Simulation summary

With HSE06 hybrid DFT, we obtain for an adatom of H on free-standing monolayer GaS (remark: the same atoms are lower as another defect; not checked against measurements) an uncharged-defect formation energy (μ from H2 gas) of 1.92 eV.

Calculations on cobalt atom replacing molybdenum in a free-standing 2H-MoSe2 monolayer with r2SCAN+rVV10 (remark: not checked against measurements) yield an E_f(q = 0), μ_Co = μ(hcp Co), μ_Mo = μ(bcc Mo) of 3.44 eV.

Calculations on Sn at the S site of monolayer SnS in its puckered, phosphorene-type phase (free-standing) with rev-vdW-DF2 (remark: not checked against measurements) yield a formation energy when neutral (from α-Sn and α-S) of 2.58 eV, a ΔEf, neutral charge state, Sn-rich conditions of 1.74 eV and a ΔEf, neutral charge state, S-rich conditions of 3.41 eV.

Calculations on O at the Se site of monolayer SnSe in its puckered, phosphorene-type phase (free-standing) with rev-vdW-DF2 (remark: a lower bound, as the guest's own compounds aren't counted; not checked against measurements) yield a formation energy in charge state 0, Sn-rich conditions, with O in equilibrium with O2 gas of -2.07 eV and a formation energy in charge state 0, Se-rich conditions, with O in equilibrium with O2 gas of -1.38 eV.